According to revPBE, W4Hf3Si5 [Cm] (remark: doubtful: it includes the strain energy of another functional's geometry) has a formation energy of -0.06 eV per atom.
According to r²SCAN, NbSiC2 [P3m1] (remark: doubtful: it includes the strain energy of another functional's geometry) has a formation energy of -0.04 eV per atom.
At the PBE+U level, the lutetium yttrium vanadium oxide Lu2Y3V2O12 [No. 12] shows a formation energy of -3.56 eV per atom.
At the SCAN level, the lead zirconium tin oxide Pb2ZrSnO6 [No. 99] (remark: doubtful: it includes the strain energy of another functional's geometry) shows a formation energy of -2.21 eV per atom.
According to GGA-PBEsol, the cobalt tin oxide CoSnO3 [No. 148] (remark: not the ground state) has a formation energy of -1.24 eV per atom.
At the AM05 level, LiZr2NiIn [Cmmm] (remark: doubtful: it includes the strain energy of another functional's geometry) shows a formation energy of -0.22 eV per atom.
At the rVV10 level, TaHfCN [No. 25] shows a formation energy of -0.71 eV per atom.
According to GGA-PBE, VWGe2Si2 [No. 38] has a formation energy of -0.19 eV per atom.
At the GGA-PBEsol level, Ge4Si3C3 [No. 160] shows a formation energy of 0.90 eV per atom.
At the GGA-PBE level, TbCo2P2 [P4/nmm] shows a formation energy of -1.02 eV per atom.
According to revPBE, the strontium hafnium molybdenum nitride Sr2HfMoN4 [No. 12] has a formation energy of -1.04 eV per atom.
At the GGA-PBEsol level, the molybdenum chromium oxide MoCr3O8 [No. 10] shows a formation energy of -2.03 eV per atom.
According to GGA-PBEsol, In2CN [R-3m] has a formation energy of 0.81 eV per atom.
According to MACE-MPA-0 (machine-learned potential), the lutetium tantalum oxide LuTaO4 [No. 7] has a formation energy of -3.45 eV per atom.
According to vdW-DF-cx, the scandium aluminum arsenide Sc2AlAs3 [No. 187] has a formation energy of -0.93 eV per atom.
At the optB88-vdW level, the scandium aluminum nitride Sc5Al3N8 [No. 10] (remark: doubtful: it includes the strain energy of another functional's geometry) shows a formation energy of -1.86 eV per atom.
According to rev-vdW-DF2, Pb2SeTe [C2/m] has a formation energy of -0.43 eV per atom.
At the GGA-PBE level, WMoSTe3 [No. 156] (remark: doubtful: it includes the strain energy of another functional's geometry) shows a formation energy of -0.27 eV per atom.
At the r²SCAN level, Ba2ScTaO6 [Pmm2] shows a formation energy of -3.47 eV per atom.
According to MACE-MPA-0 (machine-learned potential), the Ti-Co-Pt-Ru compound TiCoPtRu [No. 47] has a formation energy of -0.49 eV per atom.
At the GGA-PBE level, B2Al5P2As5 [R3m] shows a formation energy of -0.23 eV per atom.
At the r2SCAN+rVV10 level, Hf2GeTiO8 [No. 111] (remark: doubtful: it includes the strain energy of another functional's geometry) shows a formation energy of -3.31 eV per atom.
At the r²SCAN level, HfSiO4 [No. 5] (remark: doubtful: it includes the strain energy of another functional's geometry) shows a formation energy of -3.30 eV per atom. In the lab, HfSiO4 (hafnon (zircon structure), I41/amd) shows a formation enthalpy of -2050.6 kJ/mol (298 K, drop solution calorimetry).
According to optB88-vdW, W4S5Se3 [No. 156] (remark: doubtful: it includes the strain energy of another functional's geometry) has a formation energy of -0.82 eV per atom.